With PET-OMat-S (machine-learned potential), we obtain for the rutile hafnium(IV) oxide (001) surface (4.8 Å film) a surface energy of 2.25 J/m². With PBEsol, we obtain for the (010) surface of FeNiB2 [Amm2] (4.3 Å film) a surface energy of 3.38 J/m². With PBE, we obtain for the rutile germanium(IV) oxide (100) surface (11.1 Å film) (remark: doubtful: it includes the strain energy of another functional's geometry) a surface energy of 0.76 J/m². With CHGNet 0.3.0 (machine-learned potential), we obtain for the ilmenite-type lithium metaarsenate (11-20) surface (9.6 Å film) a surface energy of 0.65 J/m². With rigid-ion Morse (force field), we obtain for the ordered Ge0.5Sn0.5O2 (010) surface [No. 65] (13.3 Å film) a surface energy of 1.89 J/m². Calculations on a (110) slab of zinc telluride (ZnTe) (8.7 Å film) with PBEsol (remark: doubtful: it includes the strain energy of another functional's geometry) yield a surface energy of 0.41 J/m². Measurements on it find a surface energy of 0.56 J/m² ((110) face, fracture energy, fracture experiments). With revPBE, we obtain for the W2MoSi6 (001) surface [No. 69] (13.6 Å film) (remark: doubtful: it includes the strain energy of another functional's geometry) a surface energy of 2.24 J/m². With CHGNet 0.3.0 (machine-learned potential), we obtain for a (110) slab of disodium acetylide (NaC) [No. 142] (7.1 Å film) a surface energy of 0.34 J/m². Calculations on a (111) slab of gold (Au) (7.1 Å film) with PBEsol+D3 (remark: doubtful: it includes the strain energy of another functional's geometry) yield a surface energy of 2.03 J/m². When Au (Fm-3m) is measured, the mean surface energy is 1.41 J/m² (at melting point, in vacuum, zero creep). Calculations on the TiPdGe (10-10) surface [No. 189] (7.6 Å film) with PBE (remark: doubtful: it includes the strain energy of another functional's geometry) yield a surface energy of 1.50 J/m². With LDA, we obtain for a (001) slab of titanium(III) nitride (TiN) (4.2 Å film) a surface energy of 1.77 J/m². Calculations on the ordered Mg0.5Zn0.5O (11-20) surface [No. 156] (6.5 Å film) with PBEsol+D3(BJ) yield a surface energy of 1.75 J/m². Calculations on the (100) surface of WPt3 [I4/mmm] (3.9 Å film) with MACE-MPA-0 (machine-learned potential) yield a surface energy of 1.96 J/m². Calculations on the LaY (11-20) surface [No. 187] (5.3 Å film) with LDA yield a surface energy of 1.06 J/m². With PET-MAD-S 1.6 (machine-learned potential), we obtain for the Hg3S2Te (11-20) surface [No. 156] (8.8 Å film) a surface energy of 0.14 J/m². Calculations on the (11-20) surface of CdHgAsI [R3m] (9.2 Å film) with LDA (remark: doubtful: it includes the strain energy of another functional's geometry) yield a surface energy of 0.24 J/m². Calculations on the (010) surface of CdSb [Pbca] (12.4 Å film) with LDA (remark: doubtful: it includes the strain energy of another functional's geometry) yield a surface energy of 0.48 J/m². Calculations on the WC-type tantalum(IV) carbide (11-20) surface (9.2 Å film) with PBE yield a surface energy of 2.49 J/m². Measurements on TaC (phase not stated) find a mean surface energy of 1.29 J/m² (1373 K). Calculations on the ordered In0.5Al0.5N (100) surface [No. 33] (5.8 Å film) with PET-OMAD-S (machine-learned potential) yield a surface energy of 1.61 J/m². Calculations on the Ga2AlAsSb2 (11-20) surface [No. 156] (4.3 Å film) with revPBE (remark: doubtful: it includes the strain energy of another functional's geometry) yield a surface energy of 0.34 J/m². Calculations on the zinc-blende mercury(II) selenide (110) surface (6.6 Å film) with PBE+D3(BJ) (remark: doubtful: it includes the strain energy of another functional's geometry) yield a surface energy of 0.33 J/m². Calculations on the (111) surface of Mn3Ge [Pm-3m] (6.2 Å film) with PBEsol yield a surface energy of 2.13 J/m². Calculations on the Pb3C2Ge (11-20) surface [No. 156] (6.0 Å film) with PBE yield a surface energy of -0.32 J/m². Calculations on the PdTeSe (010) surface [No. 14] (9.6 Å film) with r2SCAN (remark: doubtful: it includes the strain energy of another functional's geometry) yield a surface energy of 0.38 J/m².